First-principles data

Compound; Symmetry; Theory; Longitudinal speed of sound in a polycrystal [km/s]; Transverse speed of sound in a polycrystal [km/s]; Elastic Debye temperature [K]
orthorhombic HfTi2V6Mn3; Immm; GGA-PBEsol; 5.820; 2.640; 374.3
rhombohedral ordered RbIBr0.5Cl1.5; R3m; GGA-PBEsol; 2.111; 1.070; 110.7